First-principles data

Ni2Ge [P-62m, hexagonal]
functional: HSE06
remark: doubtful: it relaxed to a cell whose proportions differ from the given one's by over 8%
formation energy from the elements: -0.3 eV/atom
experiment: Ni2Ge (Pnma): formation enthalpy = -26.3 kcal/mol (298 K)

Mg2Cu4SiGeS6Se2 [Cm, monoclinic], 20 GPa
functional: PBEsol
theoretical E_gap: 0.8 eV